Ru in P6₃/mmc, No. 194, cleavage along a (0001) plane doped with Co at Ru sites, Co areal density 3.95 nm⁻², i.e. 1 per 4 in-plane primitive cells, uncharged cell, interlayer spacing 2.13 Å at the cut
functional: RPBE on rescaled r²SCAN geometries
remark: not checked against measurements; may be of another magnetic state
relaxed work of separation (both faces together): 4.71 J/m²